First-principles data

Formula, System, Method, Remark, Bader charge averaged over added fluorine atoms that each bind 3 Zr and sit over 0.6 Å below one or more of those [e], "Average d(F–Zr) (added F bound to 3 Zr, one or more of which sit over 0.6 Å above it) [Å]"
"reconstructed, F-bearing fluorinated monoclinic ZrO2(-111) after substitution of F for O (3.0 O sites per nm², 2 F per site)", 1.33 nm² surface cell, r2SCAN+rVV10, "a rebuilt layer, which a real surface needn't reach", -0.79, 2.305